Simulation summary

## amorphous SiO2 with 4.1 Si-CH3 groups/nm², MoOCl4 adsorbed, A = 1.45 nm² per cell
r2SCAN+rVV10 results
remark: one patch of a glass that a learned potential made; the slab may have a lower form
shortest distance from the molecule's Cl to the surface's Si: 3.51 Å
net Bader charge of the adsorbed molecule: -0.02 e